Compound, System, Functional, Remark, Result
near-interface P vacancy in a pseudomorphic In0.5Ga0.5As/InP(001) heterostructure, "distance from interface 1 into InP = 2.3 Å, 4 bonds to In", TASK, one site in one model; a metastable level in HSE06; the same calculation in HSE06 missed its lab check, (+1/0) charge transition level above the VBM of In0.5Ga0.5As 0.54 eV; (0/-1) charge transition level above the VBM of In0.5Ga0.5As 0.38 eV
AlN (aluminum nitride), "complex of Al-site Ca and a N monovacancy (Ca_{Al}–V_{N}), charge +2, atom: N with 3 Al at 1.83 to 1.84 Å and 1 Ca at 2.21 Å, 2.2 Å from the defect", PBEsol ΔSCF on r2SCAN geometries, such values missed their lab check, N 1s core-level binding energy shift from the defect-free crystal -0.15 eV
a-Si:H with 10 at.% H (H12Si108 model), "one Kr atom, most stable location in one simulation box, center-to-nearest-atom distance in undisturbed glass: 2.48 Å, shortest contact: Kr···H 2.69 Å", PBE0-D3(BJ) on r2SCAN+rVV10 geometries, not checked against measurements; a learned potential made the glass, "ΔE_sol (free gas → dissolved state, negative if exothermic) -0.19 eV"
amorphous In-Zn-O with In:Zn = 1:2, "Zn atom (bonded to 4 O at 1.94 to 2.15 Å), quenched sample no. 4, free of defects", LAK on r2SCAN geometries, such values missed their lab check; a learned potential made the glass, ⁶⁷Zn quadrupole coupling constant (C_Q) -26.7 MHz
single adatom of Co on Al(111) with one quarter of its top-layer sites taken by Pd, -, r2SCAN+rVV10, "this method missed its lab check on metal adatoms; functionals disagree on its spin; the added element's arrangement is assumed; one such structure, met by chance", "Ead from the free atom, after surface incorporation or rearrangement -4.596 eV"
Ni(CH2CHCH2)Cp adsorbed on Si-terminated NiSi2(111) precovered with 2.6 N(CH3)2 per nm², 1.15 nm² of surface per periodic cell, RPBE//rev-vdW-DF2, the same calculation in rev-vdW-DF2 missed its lab check on clean surfaces, E_form referenced to the isolated gas-phase Ni(allyl)Cp molecule 0.79 eV; change in adsorption energy relative to the clean surface (positive = weaker binding) 1.24 eV
amorphous In-Ga-Zn oxide (In:Ga:Zn = 1:4:1), "O atom (bonded to 3 Ga at 1.83 to 2.10 Å), defect-free, quenched sample 4", r2SCAN with semicore states, such values missed their lab check; a learned potential made the glass, ¹⁷O NMR quadrupolar coupling parameter C_Q 5.52 MHz
an O vacancy with added 2 H near the interface of Al2O3 on GaN(0001), "2.7 Å into the amorphous Al2O3 from interface 1, the Ga face, (0001), of GaN against Al2O3", HISS, one site in one model; the passivant doesn't stay bonded at the defect; includes a wider rearrangement of the stack; the same calculation in HSE06 missed its lab check, (+4/+2) charge transition level above the VBM of GaN 1.70 eV